We ran DD-r2SCAN on the Ga vacancy paired with a Ca atom occupying a Ga lattice site in beta-Ga$_2$O$_3$ [C2/m] (4-fold O-coordinated Ga site (mean distance 1.84 Å) and 4-fold O-coordinated Ga site (mean distance 1.84 Å), total magnetic moment 4 μB for q = +2 and 3 μB for q = +1, metastable configuration for q = +1) (remark: it has rearranged away from the named sites; one charge is never the lowest (negative U); the same atoms are lower as another defect; the spin is unsure; the host also self-traps holes; such values missed their lab check) and found that its vertical emission energy if radiative (hole capture at charge +1) is 0.21 eV and its vertical photoionization energy (hole release from charge +2) is 3.02 eV.

When a Zn atom (bonded to 4 O; 3.63 Å from the defect) at an O vacancy (charge 0; the missing O was bonded to 3 Ga; nearest metals Ga at 1.6 Å, Ga at 1.7 Å, Zn at 3.4 Å, Zn at 3.4 Å and Ga at 3.5 Å) in amorphous ternary oxide containing gallium and zinc in a mole ratio of 2 to 1 is calculated with r2SCAN meta-GGA (remark: not checked against measurements; a learned potential made the glass; includes a lasting rearrangement of the glass; with the core hole its sign may differ), the initial-state Zn 1s binding-energy shift (relative to its element's mean in the defect-free film) is 0.01 eV and the initial-state Zn 1s binding-energy shift (relative to the same atom without the defect) is 0.18 eV.

We ran RPBE on r2SCAN geometries on Cd diffusion via vacancies in Al [Fm$\bar{3}$m] (substitutional on the Al site, paired with V_Al) (remark: not checked against measurements) and found that its migration barrier (in all three dimensions) is 0.62 eV, its top of the highest hop in which the guest moves (above the lowest guest-vacancy pair) is 0.28 eV and its solute-vacancy binding energy (positive if they attract) is 0.14 eV.

We ran DD-PBE0 on HSE06 geometries on a H interstitial defect paired with a Sr atom occupying a Hf lattice site in baddeleyite-type HfO$_2$ (charge 0, spin 1/2, about C1 symmetry, nucleus: Hf with 7 O at 1.97 to 2.32 Å, 2.1 Å from the atom with the most spin) (remark: this charge is never the stable one) and found that its net spin on the atom (in its Voronoi cell) is -0.012 electrons.

When a Si atom (bonded to 3 Cl and Si) of intact adsorbed Si2Cl6 on β-Si$_3$N$_4$(0001) surface with 6.0 OH and 6.0 NH groups per nm² (adsorbed at a surface density of 0.67 × 10¹⁴ per cm²) is calculated with r2SCAN+rVV10 (remark: the surface is metastable, as it has a lower form; partly dissociated, with a bond stretched by over 18%; a bond of the surface opens), the shortest bond length Si-Cl is 2.03 Å, the longest bond length Si-Cl is 2.05 Å, the bond length Si-Si is 2.36 Å and the height above the adsorbate-free surface's top heavy atom is 3.0 Å.

We ran RPBE on diffusion of the pair of substitutional P and a vacancy on Ni sites along the Σ5 (210)[001] symmetric tilt grain boundary in CsCl-type NiAl (remark: not checked against measurements; the defect's lowest form includes an antisite, and might come apart; a path might leave an antisite behind; a lower path may exist) and found that its migration barrier (along [001]) is 0.95 eV, its migration barrier (along [1-20]) is 2.04 eV, its migration barrier in the easiest direction minus the bulk's is -0.87 eV and its migration barrier in the easiest direction minus the bulk's, plus the segregation energy is -2.31 eV.

We ran r2SCAN meta-GGA on an O atom (bonded to 3 Zn; to 4 Zn without the defect; 2.97 Å from the defect) at an O vacancy holding one H (charge +1; as H on metal; the missing O was bonded to 5 Zn; nearest metals Zn at 1.9 Å, Zn at 2.3 Å, Zn at 2.3 Å, Zn at 2.4 Å and Zn at 2.7 Å) in amorphous Ga-Zn oxide (Ga:Zn = 1:5) (remark: not checked against measurements; a learned potential made the glass; without the cell's charged background, about 0.2 eV higher per unit of positive charge; with the core hole its sign may differ) and found that its initial-state O 1s binding-energy shift (relative to its element's mean in the defect-free film) is -0.65 eV and its initial-state O 1s binding-energy shift (relative to the same atom without the defect) is -0.11 eV.

We ran DLPNO-CCSD(T)/CBS//B3LYP-D4 plus ωB97M-V/SMD solvation on the aqueous cleavage of the Si-Si bond of Si(SiH3)F2-SiH3 (a cluster model of silicon) by HF2⁻ (1 further explicit water, etchant at 1 mol/L, associative path) (remark: this method missed its lab check; with so few waters the separated reactants lie too high, so the etchant seems too reactive) and found that its Gibbs energy of the reactant complex relative to the separated reactants (25 °C) is 33.6 kJ/mol, its Gibbs energy of the first intermediate relative to the separated reactants (adduct, 25 °C) is 2.3 kJ/mol, its Gibbs energy of the second transition state relative to the separated reactants (Si-Si breaks, 25 °C) is 57.9 kJ/mol, its Gibbs energy of the second intermediate relative to the separated reactants (with the bond broken and a new group on the center, 25 °C) is 53.8 kJ/mol and its Gibbs energy of the product complex relative to the separated reactants (25 °C) is -145.5 kJ/mol.

When the etch step *OH + *OH → *O + H2O(g) (H2O forming from OH and a neighbouring OH; once the site has reacted with 2 HF) on bare α-Al$_2$O$_3$(1$\bar{1}$02) slab (simulation box with 1.22 nm² in-plane area) is calculated with RPBE//r2SCAN+rVV10 (remark: not checked against measurements; the initial surface may have a lower form; the product is barely a minimum), the reverse barrier (from the adsorbed products) is 0.02 eV.

When Ti at the coherent Σ3 (112)[1$\bar{1}$0] twin STGB of W (bcc) (substituted for W, areal solute concentration 8.13 atoms/nm²) is calculated with PBEsol + Landauer transport (remark: the same calculation in r2SCAN missed its lab check on pure metals' clean boundaries; the solute hardly binds there; the solute's site lies off the boundary plane; the solute changed the boundary's structure; the functionals differ widely on the added resistance; may not be converged), the specific resistance added to the clean boundary's is 0.12 fΩ m², the specific resistance is 1.08 fΩ m², the mean electron reflection probability is 50.0 % and the Landauer conductance per area is 0.4609 ×10¹⁵ S/m².

When the etch step COF2(g) → COF (on 1 P) + F (on 1 Ga) (COF2 breaking its C-F bond) on clean GaP(110) surface (periodic surface cell, 1.25 nm² in area) is calculated with RPBE//r2SCAN+rVV10 (remark: not checked against measurements; the adsorbed state is a chemically bound adduct; the path starts from an adduct), the adsorption energy before reaction (negative if bound) is 0.09 eV.

When a Mg atom occupying a B lattice site paired with a C atom occupying a N lattice site in BN [F$\bar{4}$3m] (charge +1, spin 1/2, about C1 symmetry, nucleus: N with 4 B at 1.55 to 1.58 Å, 2.39 Å from the atom with the most spin) is calculated with HSE06 hybrid DFT (remark: probably depends on the cell's size), the net p spin on the atom (in its PAW sphere) is 0.047 electrons.